Computed values

LDA gives a sheet of nickel oxide (NiO2) an electron affinity of 7.03 eV. GGA-PBEsol gives LiMgYAg (space group Pmm2) (4 + 4 superlattice) a density of states N(E) averaged over approximately E_F ± 0.4 eV of 0.780 states/eV per atom. r²SCAN predicts that tantalum niobium carbide (Ta2Nb2C3) (space group R-3m) (superlattice, 2/2 stacking) has a density of states N(E) averaged over approximately E_F ± 0.4 eV of 0.286 states/eV per atom. GGA-PBEsol predicts that MoWAl10 (space group P321) (2 + 2 superlattice) has a density of states N(E) averaged over approximately E_F ± 0.4 eV of 0.191 states/eV per atom, a Voigt–Reuss–Hill shear modulus of 102.4 GPa, a Hill Young's modulus E_H of 243.4 GPa, a Poisson's ratio (Voigt–Reuss–Hill average) of 0.189, a v_L (polycrystal) of 7.288 km s⁻¹ and an aggregate shear-wave velocity V_S of 4.515 km s⁻¹. HSE gives strontium calcium oxide (SrCaO2) (space group R-3m) (superlattice, 1/1 stacking) a calculated electronic band gap of 4.94 eV. LDA predicts that BiSbO4 (space group I4_1/a) has an effective mass of electrons of 0.72 mₑ. r²SCAN predicts that iron boride (Fe2B) (space group I4/mcm) (remark: doubtful: it includes the strain energy of another functional's geometry) has a heat of formation of -0.21 eV atom⁻¹. When it is measured, the formation enthalpy is -71.2 kJ/mol (tetragonal). PET-OMat-S (machine-learned potential) gives W4B3C3 (space group C2/m) (superlattice, 2/2 stacking) a volume of 10.1 A^3/atom. PBEsol+SOC predicts that intermetallic TaCoNiAl (space group R-3m) (superlattice, 2/2 stacking) has a magnetic moment per atom of 0.12 μ_B/atom. revTPSS gives Cu2C2N2SeS (space group Pm) (superlattice, 3/3 stacking) (remark: doubtful: it includes the strain energy of another functional's geometry) a heat of formation of 0.29 eV atom⁻¹. GGA-PBEsol gives TaNbCo8Cu2 (space group P-4m2) (2 + 2 superlattice) a heat of formation of -0.09 eV atom⁻¹. PET-OMat-S (machine-learned potential) predicts that MgZnSbN3 (space group Cm) (superlattice, 1/1 stacking) has a heat of formation of -0.16 eV atom⁻¹. HSE gives cubic CaTiO3 (space group Pm-3m) a calculated electronic band gap of 3.40 eV. Experiment gives CaTiO3 (orthorhombic perovskite, Pnma) a band gap of 3.46 eV. vdW-DF-C09 predicts that a sheet of LuOBr (2L, parallel orientation, Br eclipsing Br) has a VBM depth below vacuum of 7.03 eV. r²SCAN gives WAs (space group Pnma) an a of 6.108 Å, a lattice constant b of 3.396 Å, a c lattice constant of 6.295 Å, a density of 13.16 g/cc, an average distance from each atom to its closest neighbor of 2.552 Å and a mean separation ⟨d⟩ between tungsten and its 8 closest neighbors of 2.661 Å. GGA-PBEsol predicts that IrCo2Ni2 (space group P4/n) (2 + 2 superlattice) has a heat of formation of 0.02 eV atom⁻¹. r²SCAN gives strontium magnesium tin germanide (SrMg2SnGe) (space group I4mm) (superlattice, 3/3 stacking) a density of 4.245 g/cc, an average distance from each atom to its closest neighbor of 2.924 Å, an a of 4.635 Å, a c lattice constant of 35.79 Å, a mean separation ⟨d⟩ between tin and its 5 closest neighbors of 2.878 Å and a mean separation ⟨d⟩ between germanium and its 5 closest neighbors of 2.738 Å. r2SCAN+D3(BJ) predicts that ZrTa2MoS8 (space group Cm) has an a of 25.13 Å, a lattice constant b of 3.337 Å, a c lattice constant of 5.818 Å, a density of 5.633 g/cc, an average distance from each atom to its closest neighbor of 2.454 Å and a conventional-cell β of 103.3 degrees. GGA-PBEsol predicts that Ag2AlFeCl6I2 (space group P1) (1 + 1 superlattice) has a volume of 30.6 A^3/atom. PBEsol+DMFT predicts that IrRh2Al3 (space group P4/mmm) has a largest screened d-shell local moment in the paramagnetic phase of 0.024 μ_B, a max. d-shell μ_inst of 1.117 μ_B and a quasi-particle mass in units of the bare band mass of 1.058. rVV10 gives intermetallic Hf4GaSn (space group P4/mcc) (superlattice, 1/1 stacking) a reflectance (589 nm) of 45.12 %, an index of refraction at 589 nm of 3.627, an extinction coefficient κ (λ = 589 nm) of 2.242 and an extinction coefficient κ (λ = 193 nm) of 2.850. HSE predicts that PuIr3B2 (space group P6/mmm) has a density of states N(E) averaged over approximately E_F ± 0.4 eV of 0.255 states/eV per atom, a spin polarization P close to the Fermi level of 48.75 % and a largest local magnetic moment (spin contribution) of 4.978 μ_B. GGA-PBEsol predicts that FeCo2Ir2ZnGa2 (space group P4/mmm) (superlattice, 2/2 stacking) has a bulk modulus B_0 of 227 GPa. r²SCAN gives Lu2NbVCo8 (space group P-4m2) (1 + 1 superlattice) a density of states N(E) averaged over approximately E_F ± 0.4 eV of 1.024 states/eV per atom, a spin polarization P close to the Fermi level of -19.84 % and a largest local magnetic moment (spin contribution) of 1.816 μ_B.